Calculated properties

Calculations on an In atom (bonded to 4 O at 2.03 to 2.09 Å) in low-density amorphous InGaZnO4 (4.75 g/cm³) (defect-free, melt-quenched sample 4) with HSE06 on r²SCAN geometries (remark: such values missed their lab check, which had only other elements; a learned potential made the glass) yield an indium-115 quadrupolar coupling C_Q of 180 MHz.